Simulation summary

When interstitial O in hexagonal La2O3 [P-3m1] (charge -1, spin 1/2, about C2h symmetry, nucleus: La with 7 O at 2.35 to 2.72 Å, 4.82 Å from the atom with the most spin, mean of 2 alike) is calculated with HSE06 hybrid DFT (remark: this charge is never the stable one; the isotropic part lacks core polarization), the isotropic ¹³⁹La hyperfine coupling a is 37.8 MHz and the axial ¹³⁹La hyperfine coupling b (A∥ = a + 2b) is 6.83 MHz.